DFT-PBE predicts that AgCoMo3Nb3 (space group R3, no. 146) (-0.75% biaxial strain in the (0001) plane) has a cell length a of 7.096 Å, a unit cell dimension c of 8.871 Å, a calculated density of 9.445 g/cm^3, an avg. NN distance r_NN of 2.542 Å, a minimum first-shell distance around Ag of 2.823 Å and a largest Ag–ligand distance in the first coordination shell of 2.851 Å.
DFT-r2SCAN predicts that Ti2W2AlC3 (space group P3m1) (-2% uniaxial strain along [0001]) has a cell length a of 3.062 Å, a unit cell dimension c of 23.24 Å, a calculated density of 9.267 g/cm^3, an avg. NN distance r_NN of 2.203 Å, a minimum first-shell distance around C of 2.072 Å and a largest C–ligand distance in the first coordination shell of 2.216 Å.